harmonic phonons in HSE06 (with PBEsol+U's Born charges) gives Sr4IrO6 in R-3c (element: Sr) a per-axis RMS thermal displacement of Sr atoms at 0 K from HSE06 of 0.0396 Å and a per-axis RMS thermal displacement of Sr atoms at 298 K from HSE06 of 0.083 Å.